We ran PBEsol on RbCs5Cl2Br4 (No. 12) and found that its Hill-averaged shear modulus G_H is 6.11 GPa, its modulus of elasticity (Hill average) is 15.90 GPa, its highest zone-center phonon frequency of the computed cell is 117.1 1/cm, its mixing enthalpy with respect to Immm Cs3ClBr2 and Immm Rb3ClBr2 is 2.823 meV atom⁻¹, its Voigt-Reuss-Hill Poisson ratio ν_VRH is 0.300 and its longitudinal sound speed in the polycrystalline material is 2.436 km/s.

When SnCsTeS2 (No. 1) is calculated with r²SCAN, the Hill-averaged shear modulus G_H is 5.64 GPa, the modulus of elasticity (Hill average) is 15.01 GPa, the highest zone-center phonon frequency of the computed cell is 448.9 1/cm, the mixing enthalpy with respect to P-1 CsSnS3 and P-1 CsSnTe3 is 44.70 meV atom⁻¹, the Voigt-Reuss-Hill Poisson ratio ν_VRH is 0.329 and the longitudinal sound speed in the polycrystalline material is 2.369 km/s.

We ran MACE-MPA-0 (machine-learned potential) on Pt10TaHf (No. 12) and found that its Hill-averaged shear modulus G_H is 83.07 GPa, its modulus of elasticity (Hill average) is 223.6 GPa, its highest zone-center phonon frequency of the computed cell is 177.3 1/cm, its mixing enthalpy with respect to Cmmm TaPt5 and Cmmm HfPt5 is -3.035 meV atom⁻¹, its Voigt-Reuss-Hill Poisson ratio ν_VRH is 0.346 and its longitudinal sound speed in the polycrystalline material is 4.202 km/s.

We ran SevenNet-l3i5 (machine-learned potential) on Y6SbO12 (No. 148) and found that its Hill-averaged shear modulus G_H is 61.75 GPa, its modulus of elasticity (Hill average) is 161.8 GPa, its stiffness matrix element C11 is 224.6 GPa, its stiffness matrix element C12 is 111.1 GPa, its stiffness matrix element C13 is 92.71 GPa and its stiffness matrix element C33 is 236.4 GPa.

We ran PET-MAD-S 1.6 (machine-learned potential) on ordered Cs0.5K0.5Ga0.5In0.5Cl3 (No. 146) and found that its Hill-averaged shear modulus G_H is 5.80 GPa, its modulus of elasticity (Hill average) is 15.70 GPa, its stiffness matrix element C11 is 24.62 GPa, its stiffness matrix element C12 is 13.57 GPa, its stiffness matrix element C13 is 14.40 GPa and its stiffness matrix element C33 is 28.42 GPa.

We ran SevenNet-l3i5 (machine-learned potential) on Sc2HfGa (P4/mmm) and found that its Hill-averaged shear modulus G_H is 21.64 GPa, its modulus of elasticity (Hill average) is 57.19 GPa, its stiffness matrix element C11 is 95.86 GPa, its stiffness matrix element C12 is 38.50 GPa, its stiffness matrix element C13 is 40.06 GPa and its stiffness matrix element C33 is 62.42 GPa.

When SnInPd (No. 186) is calculated with PET-OMat-S (machine-learned potential), the Hill-averaged shear modulus G_H is 12.16 GPa, the modulus of elasticity (Hill average) is 34.26 GPa, the stiffness matrix element C11 is 75.96 GPa, the stiffness matrix element C12 is 64.45 GPa, the stiffness matrix element C13 is 49.60 GPa and the stiffness matrix element C33 is 82.66 GPa.

We ran PET-OMat-S (machine-learned potential) on ScBaSe2 (No. 166) and found that its Hill-averaged shear modulus G_H is 28.94 GPa, its modulus of elasticity (Hill average) is 73.55 GPa, its stiffness matrix element C11 is 84.33 GPa, its stiffness matrix element C12 is 27.43 GPa, its stiffness matrix element C13 is 43.65 GPa and its stiffness matrix element C33 is 86.23 GPa.

When Ti3Pt3Sn2Si (P3m1) is calculated with PET-OMat-S (machine-learned potential), the Hill-averaged shear modulus G_H is 60.34 GPa, the modulus of elasticity (Hill average) is 158.8 GPa, the stiffness matrix element C11 is 229.8 GPa, the stiffness matrix element C12 is 104.4 GPa, the stiffness matrix element C13 is 97.18 GPa and the stiffness matrix element C33 is 237.0 GPa.

When PtIr2 (P-3m1) is calculated with PET-OMAD-S (machine-learned potential), the Hill-averaged shear modulus G_H is 170.2 GPa, the modulus of elasticity (Hill average) is 433.3 GPa, the stiffness matrix element C11 is 579.4 GPa, the stiffness matrix element C12 is 208.4 GPa, the stiffness matrix element C13 is 176.9 GPa and the stiffness matrix element C33 is 580.5 GPa.

We ran PBEsol on LuRbSe2 (No. 166) and found that its Hill-averaged shear modulus G_H is 25.64 GPa, its modulus of elasticity (Hill average) is 63.56 GPa, its stiffness matrix element C11 is 77.79 GPa, its stiffness matrix element C12 is 20.52 GPa and its stiffness matrix element C13 is 23.56 GPa.

When NbVF6 (I4/mmm) is calculated with r²SCAN, the Hill-averaged shear modulus G_H is 28.96 GPa, the modulus of elasticity (Hill average) is 78.34 GPa, the largest atomic spin magnetic moment is 2.251 Bohr magnetons and the Voigt-Reuss-Hill Poisson ratio ν_VRH is 0.353.